First-principles data

[DFT (PBEsol)] YWN₃ (001) surface [C2/c], 8.7 Å film: E_vac − E_CBM = 4.04 eV
[r2SCAN+rVV10] CrPS₄ [C2/m], 2D sheet, 2 layers: E_vac − E_CBM = 4.76 eV
[HLE17] BaMoO4 [P21/m], (001) surface, 14.9 Å film: E_vac − E_CBM = 3.03 eV
[HSE06 hybrid DFT] In₃GaAsSb₃ (11-20) surface [R3m], 11.2 Å film: E_vac − E_CBM = 3.92 eV
[r2SCAN meta-GGA] Sr₂PbSnO₆ (010) surface [P2₁/c], 5.9 Å film: E_vac − E_CBM = 3.77 eV
[r2SCAN meta-GGA] Sc4S5Se [C2/m], (010) surface, 7.4 Å film: E_vac − E_CBM = 4.51 eV
[DFT (PBEsol)] Sr2Ta2O7 [C2/m], (110) surface, 16.7 Å film: E_vac − E_CBM = 2.08 eV
[r2SCAN meta-GGA] Pb₄SnS₃Se₂ (010) surface [Cm], 8.4 Å film: E_vac − E_CBM = 3.23 eV
[DFT (PBEsol)] Mg₂SeI₂, 2D sheet: E_vac − E_CBM = 3.53 eV
[HSE06 hybrid DFT] Ta₂SnO₆ (110) surface [C2/m], 7.1 Å film: E_vac − E_CBM = 2.47 eV
[HSE06 hybrid DFT] SrMg₂O₃ (100) surface [Immm], 6.7 Å film: E_vac − E_CBM = 1.82 eV
[r2SCAN+rVV10] InAlPSb [R3m], (11-20) surface, 10.5 Å film: E_vac − E_CBM = 4.18 eV
[optB86b-vdW] ThNAt [P4/nmm], sheet, 3 layers: E_vac − E_CBM = 3.13 eV
[r2SCAN meta-GGA] Ga₄SiO₈ (001) surface [C2/m], 15.1 Å film: E_vac − E_CBM = 5.15 eV
[HSE06 hybrid DFT] Ge5S2SeTe2 [Cm], (010) surface, 4.0 Å film: E_vac − E_CBM = 3.94 eV
[r2SCAN meta-GGA] In₂SbBi (110) surface [I-42d], 7.0 Å film: E_vac − E_CBM = 4.21 eV
[HISS] Ga₅NP₃As (11-20) surface [R3m], 7.5 Å film: E_vac − E_CBM = 3.70 eV
[HSE06 hybrid DFT] Pb2SeTe [P4/nmm], (101) surface, 8.4 Å film: E_vac − E_CBM = 3.68 eV
[DFT (PBEsol)] KScO₂ (11-20) surface [P6₃/mmc], 8.0 Å film: E_vac − E_CBM = 0.95 eV
[HSE06 hybrid DFT] Rb2TlBr3 [Immm], (001) surface, 14.3 Å film: E_vac − E_CBM = 1.07 eV
[DFT (PBEsol)] α-B (10-11) surface, 4.0 Å film: E_vac − E_CBM = 5.07 eV
[r2SCAN meta-GGA] Li₂TlAsS₄ (100) surface [I-42m], 13.2 Å film: E_vac − E_CBM = 4.33 eV
[r2SCAN+D3(BJ)] LuBiO₃ (100) surface [Pnma], 12.2 Å film: E_vac − E_CBM = 3.00 eV
[DFT (PBEsol)] Cd₃Se₂Te (010) surface [Fdd2], 6.6 Å film: E_vac − E_CBM = 4.01 eV
[AM05] NaLiZnSe₂ (010) surface [C2/m], 8.1 Å film: E_vac − E_CBM = 2.67 eV
[r2SCAN meta-GGA] YSbS₃ (010) surface [P2₁/m], 10.1 Å film: E_vac − E_CBM = 3.43 eV
[r2SCAN+rVV10] ZrTiS2Se2 [P2/m], sheet, 1 layer: E_vac − E_CBM = 5.68 eV
[DFT-LDA] TiBr₂, vanadium-on-titanium substitution in a sheet, 25% V (remark: doubtful: the cells may be in different spin or electronic states, so their differences needn't come from the stated change): E_vac − E_CBM = 4.22 eV
[r2SCAN+D4] HgZnSe₂ (100) surface [Pna2₁], 14.3 Å film: E_vac − E_CBM = 4.65 eV
[r2SCAN meta-GGA] orthorhombic AgGaS₂ (010) surface, 4.0 Å film: E_vac − E_CBM = 3.52 eV
[r2SCAN meta-GGA] PbTi2O5 [Pmmn], (100) surface, 3.7 Å film: E_vac − E_CBM = 2.82 eV
[r2SCAN+D3(BJ)] AuAsTe (001) surface [C2/m], 6.6 Å film: E_vac − E_CBM = 4.38 eV